Relaxed structures from a DFT study of a Ge vacancy near the interface of SiO2 on Si0.75Ge0.25(001) strained to Si

They can include metastable forms and reference structures, such as a clean host or a free molecule. Learned potentials proposed many of the starting structures, and made any amorphous part.

A periodic cell (Ge39H12O138Si226, charge -1, net moment 1 μB), relaxed in HSE06:
415
Lattice="10.8886 10.8886 0 -10.8886 10.8886 0 0.5327 0.1803 30.2467" pbc="T T T"
O -8.062 8.193 0.175
O 2.823 8.194 0.17
O -2.558 2.708 0.276
O -2.553 13.593 0.275
Si 1.669 7.097 0.613
Si -6.945 9.317 0.649
Si 3.944 9.315 0.643
Si -6.468 15.012 0.64
Si 4.411 15.018 0.642
Si 1.671 17.986 0.616
Si -9.599 12.162 0.718
Si 1.285 12.164 0.719
Si -3.422 7.374 0.786
Si -1.728 9.107 0.753
Si -3.631 12.449 0.778
Si 7.251 12.455 0.779
Si -3.423 18.264 0.783
Si -1.732 20.001 0.758
Si -1.442 3.776 0.858
Si -1.44 14.665 0.857
Si 2.831 5.417 1.86
Si 2.831 16.312 1.868
Si -2.566 5.517 1.994
Si -5.297 8.2 1.959
Si 0.101 8.198 1.981
Si 5.589 8.2 1.955
Si -8.069 10.914 1.988
Si 2.821 10.915 1.982
Si -2.565 16.406 1.989
Si 0.099 19.089 1.977
Si -2.584 10.845 2.106
Si 8.296 10.848 2.107
Si -5.206 13.65 2.059
Si 5.675 13.653 2.058
Si 0.059 2.601 2.187
Si 0.063 13.497 2.188
Si 1.516 4.062 3.321
Si -6.676 6.779 3.277
Si 4.212 6.776 3.27
Si -6.677 12.288 3.327
Si 4.21 12.288 3.328
Si 1.517 14.957 3.325
Si -3.896 4.14 3.407
Si -1.184 6.802 3.388
Si -9.416 9.541 3.357
Si -4.024 9.546 3.415
Si 1.476 9.543 3.356
Si 6.861 9.546 3.415
Si -3.89 15.029 3.405
Si -1.184 17.692 3.383
Si -1.265 12.168 3.525
Si 9.618 12.166 3.526
Si -8.017 8.165 4.673
Si -2.588 8.18 4.723
Si 2.875 8.164 4.669
Si -8.009 13.64 4.722
Si 2.878 13.642 4.723
Si -2.588 19.068 4.72
Si -2.58 2.747 4.788
Ge 0.151 5.403 4.761
Ge 0.131 10.818 4.847
Ge -5.376 10.909 4.788
Ge 5.511 10.908 4.789
Si -2.575 13.638 4.787
Ge -5.349 16.332 4.751
Ge 0.148 16.295 4.761
Ge 5.535 16.329 4.757
Ge 0.125 21.702 4.847
Ge 1.541 6.82 6.139
Si -6.728 9.498 6.141
Si 4.164 9.496 6.142
Ge 1.535 17.711 6.143
Si -1.221 4.05 6.175
Ge -3.943 6.829 6.156
Si -1.272 9.473 6.195
Ge -9.369 12.273 6.159
Ge -3.957 12.291 6.182
Ge 1.525 12.278 6.162
Ge 6.93 12.287 6.186
Si -1.22 14.944 6.178
Si -6.692 14.961 6.158
Si 4.189 14.96 6.169
Ge -3.94 17.719 6.155
Si -1.275 20.356 6.197
Si -2.578 5.413 7.523
Si 2.878 5.434 7.55
Si 0.118 8.146 7.534
Si -5.349 8.187 7.533
Si 5.545 8.187 7.535
Si -8.039 10.861 7.539
Si 2.855 10.862 7.538
Si -2.578 16.306 7.528
Si 0.111 19.03 7.544
Si 0.124 2.718 7.561
Si -2.593 10.877 7.551
Si 8.294 10.868 7.555
Si -5.339 13.642 7.555
Si 0.127 13.612 7.563
Si 5.543 13.632 7.56
Si 2.863 16.324 7.558
Si 1.518 4.055 8.892
Si -1.234 6.778 8.877
Si 4.209 6.822 8.914
Si -3.969 9.52 8.892
Si 1.487 9.503 8.883
Si 6.922 9.515 8.906
Si 4.193 12.247 8.888
Si 9.635 12.248 8.916
Si -6.702 12.263 8.87
Si -1.25 12.257 8.913
Si 1.507 14.948 8.913
Si -3.934 14.963 8.902
Si 6.948 14.958 8.896
Si -1.241 17.667 8.895
Si 4.191 17.721 8.915
Si 1.479 20.39 8.89
Si -2.59 8.146 10.215
Si -2.601 19.026 10.241
Ge 0.126 5.4 10.269
Si 2.851 8.191 10.276
Ge -5.359 10.899 10.266
Ge 0.111 10.853 10.283
Ge 5.529 10.875 10.297
Si -8.002 13.618 10.273
Si -2.588 13.623 10.296
Si 2.882 13.609 10.275
Si 8.283 13.611 10.291
Ge -5.31 16.317 10.297
Ge 0.1 16.28 10.302
Ge 5.568 16.324 10.28
Si 2.838 19.084 10.296
Ge 0.107 21.738 10.296
Si -1.282 9.459 11.629
Si 9.597 9.461 11.646
Si -1.249 4.054 11.67
Ge -3.931 6.833 11.686
Ge 1.532 6.779 11.676
Si 4.178 9.512 11.711
Si -6.735 9.579 11.688
Ge 1.537 12.238 11.679
Ge -9.354 12.251 11.676
Ge -3.989 12.285 11.696
Ge 6.896 12.276 11.726
Si -6.672 14.948 11.693
Si -1.263 14.939 11.736
Si 4.222 14.943 11.683
Ge -3.927 17.708 11.726
Ge 1.499 17.677 11.701
Si 0.124 2.711 13.013
Si 0.063 8.104 12.996
Si -5.342 8.249 12.998
Si -2.651 10.799 12.975
Si 8.232 10.785 13.015
Si 0.147 13.581 13.044
Si 0.032 18.999 13.039
Si -2.578 5.412 13.058
Si 2.952 5.458 13.077
Si 5.51 8.146 13.076
Si 2.863 10.871 13.126
Si -5.335 13.65 13.14
Si -2.6 16.296 13.145
Si 2.918 16.302 13.065
Si -8.025 10.923 13.157
Si 5.525 13.653 13.164
Si -1.239 12.109 14.243
Si 9.624 12.165 14.248
Si 1.508 4.09 14.316
Si 1.481 9.372 14.325
Si 1.422 20.338 14.329
Si -1.284 6.803 14.43
Si -4.022 9.549 14.431
Si 6.865 9.474 14.431
Si 1.554 14.926 14.393
Si 4.263 17.771 14.357
Si 4.414 6.667 14.531
Si 6.975 15.004 14.482
Si -1.28 17.685 14.51
Si -6.694 12.346 14.568
Si 4.17 12.281 14.553
Si -3.949 14.965 14.551
Si 0.063 10.695 15.579
Si 10.889 10.749 15.617
Ge 0.155 5.421 15.735
Si 2.885 8.051 15.669
Si -2.489 13.475 15.652
Si 8.372 13.517 15.679
Si 2.817 19.05 15.696
Si 3.045 3.145 15.832
Ge -5.118 5.731 15.82
Si -2.634 8.201 15.765
Ge 0.206 16.299 15.784
Si 8.143 8.095 15.857
Ge 5.56 10.875 15.893
Ge -5.295 10.961 15.934
Si 3.013 13.842 15.935
O 4.044 4.39 16.096
Si -5.313 15.956 16.248
O 1.071 11.756 16.313
O -9.831 11.732 16.4
Si -0.807 3.623 16.924
Si -0.815 14.497 16.92
Si 1.75 6.558 17.058
Si 3.958 9.542 17.087
Si -6.91 9.615 17.087
Si -1.442 9.696 17.053
Si 9.346 9.693 17.065
Si 7.277 12.03 17.116
Si 4.201 15.481 17.059
Si 1.817 17.461 17.097
Si -3.51 12.036 17.188
O 2.377 2.764 17.304
Si 0.889 2.093 17.414
Si 0.799 12.898 17.429
O 2.308 13.508 17.435
Ge 6.771 6.931 17.506
Ge -3.94 7.157 17.476
O -2.471 10.845 17.609
O 8.349 10.888 17.613
O -4.94 14.935 17.55
O 3.025 16.487 17.624
H -7.848 10.512 17.813
H 3.009 10.465 17.768
H -1.242 4.009 18.278
H -1.286 14.892 18.258
O 5.019 14.867 18.325
O 1.081 7.196 18.411
O -0.912 8.912 18.39
O 6.792 12.896 18.413
O 1.117 18.123 18.406
O -0.873 19.883 18.389
Si 5.327 8.487 18.613
Si -5.513 8.566 18.588
O -3.823 12.844 18.578
O 0.465 1.435 18.831
O 0.295 12.142 18.768
Si -4.329 14.359 18.899
O -3.341 4.46 19.137
Si 6.317 14.287 19.079
O -1.303 6.392 19.224
Si -0.265 7.645 19.16
O -1.268 17.367 19.216
Si -0.226 18.607 19.151
Si -2.887 6.011 19.371
O 5.932 9.793 19.443
O -4.877 9.854 19.408
O -3.134 15.336 19.434
Si -2.836 16.946 19.443
O 4.685 7.523 19.79
O -6.093 7.567 19.764
O -5.42 14.259 20.087
Si 0.029 1.332 20.372
Si 0.026 12.161 20.352
O 0.174 8.139 20.636
O 5.842 13.995 20.58
O 0.222 19.11 20.621
O -1.555 12.115 20.743
O 9.314 12.078 20.652
Si -5.244 10.502 20.848
O -6.184 11.806 20.755
O -3.187 6.325 20.949
Si 5.64 10.398 20.917
O 0.682 10.797 20.948
O 0.677 13.521 20.898
O -10.182 10.865 20.968
O 4.655 11.676 20.968
O -3.103 17.39 21.006
O 0.52 2.689 21.063
O 3.128 2.965 21.17
Si -6.232 13.375 21.157
O 3.261 13.859 21.229
Si 4.548 7.692 21.393
Si -6.316 7.779 21.356
Si 4.717 13.224 21.432
O 7.041 10.892 21.524
Si 0.019 9.451 21.56
O -3.872 10.96 21.551
O 1.633 15.887 21.618
Si 0.07 20.395 21.582
O 1.55 5.023 21.679
O -6.032 9.346 21.687
O -1.576 9.697 21.739
O 3.065 18.207 21.708
Si 1.726 3.402 21.843
O 3.026 7.316 21.778
O 4.93 9.221 21.783
O 9.373 9.745 21.824
Si -2.305 11.139 21.804
Si 8.592 11.159 21.786
Si 1.795 14.265 21.78
O 5.524 6.711 22.22
O -5.329 6.867 22.248
Si -3.881 6.176 22.406
Si -3.842 17.103 22.413
Si 2.356 17.011 22.529
Si 2.301 6.126 22.587
O -5.575 13.569 22.628
O -3.822 15.532 22.828
O -3.993 4.623 22.865
O 0.714 9.2 22.985
O 5.214 13.408 22.965
O 0.788 20.11 22.992
O 8.722 11.869 23.227
O -2.107 11.733 23.286
O 1.531 13.757 23.286
O 3.496 16.199 23.344
O 1.571 2.888 23.361
O 3.441 5.281 23.357
O -3.102 6.973 23.582
O 1.349 17.634 23.619
O -3.192 17.932 23.646
O 1.323 6.755 23.699
Si -4.663 14.417 23.651
Si 6.173 14.403 23.807
H 1.955 14.19 24.031
H 2.036 3.319 24.081
Si 0.656 8.138 24.19
Si 0.679 19 24.153
O -3.72 13.405 24.48
O -0.847 18.675 24.487
O -0.855 7.818 24.582
O 7.217 13.484 24.627
Si -2.817 12.084 24.68
Si 8.099 12.13 24.683
O -5.567 15.164 24.772
Si 3.952 5.109 24.863
O 5.288 15.201 24.902
Si 3.906 16.021 24.883
Si -2.293 7.246 24.952
Si -2.282 18.168 24.957
O 7.203 10.844 25.147
O -3.728 10.819 25.165
O 4.155 6.55 25.548
O 1.404 8.749 25.462
O 2.699 15.139 25.524
O 1.393 19.548 25.476
O 2.776 4.238 25.571
O 4.068 17.456 25.584
O -1.625 12.397 25.726
O 9.34 12.377 25.69
O -2.151 5.842 25.76
O -2.137 16.763 25.769
O -2.973 8.375 25.902
O 8.001 8.433 25.929
O -5.476 8.848 25.975
O 5.474 8.842 25.955
H -8.038 10.619 26.128
Si -4.029 9.573 26.162
Si 6.903 9.603 26.154
H 2.899 10.659 26.173
O 0.771 2.714 26.396
O 0.748 13.584 26.379
Si 4.58 7.666 26.64
Si -6.352 7.667 26.673
Si -8.743 9.449 26.663
Si 2.181 9.48 26.669
Si -0.728 2.254 26.843
Si -0.751 13.143 26.85
Si 2.014 14.479 26.83
Si 2.046 3.588 26.856
O -1.528 3.624 27.205
Si -1.909 5.203 27.226
O 3.259 8.387 27.24
O -1.517 14.533 27.214
Si -1.906 16.111 27.231
O -7.661 8.394 27.292
O 3.119 13.553 27.55
O 6.914 10.236 27.65
O -7.76 13.526 27.579
O -5.586 15.062 27.645
O -3.979 10.197 27.663
O 5.306 15.064 27.663
O 1.631 4.789 27.839
O -5.488 6.853 27.785
O 5.413 6.856 27.779
O 1.114 9.965 27.791
O 1.6 15.678 27.816
O 1.071 20.842 27.765
O -0.696 6.034 27.936
O -5.511 12.358 27.993
O 5.345 12.363 28.006
O -0.706 16.945 27.958
O -3.277 5.383 28.06
O -0.557 12.061 28.05
O 10.332 12.071 28.053
O -3.28 16.268 28.056
Si -6.31 13.735 28.252
Si 4.557 13.748 28.255
Si -4.858 16.352 28.335
Si 6.032 16.355 28.343
Si -4.735 11.139 28.738
Si 6.143 11.152 28.737
Si 0.583 5.539 28.805
Si 0.133 10.78 28.785
Si 11.015 10.783 28.781
Si 0.578 16.431 28.807
O -0.958 9.753 29.419
O 9.922 9.77 29.428
O 1.389 6.735 29.53
O 1.402 17.616 29.53
H -3.17 7.312 29.6
O -5.783 10.22 29.563
O 5.11 10.21 29.554
H -3.169 18.204 29.597
O -3.662 11.836 29.714
O 7.212 11.851 29.715
O -6.469 14.045 29.832
O 4.385 14.064 29.833
O 0.02 4.476 29.871
O 0.024 15.362 29.871
O -5.108 16.262 29.938
O 5.784 16.265 29.948
H 2.399 2.412 30.022
H 2.383 13.287 30.001
O -9.921 11.277 30.062
O 0.94 11.279 30.086
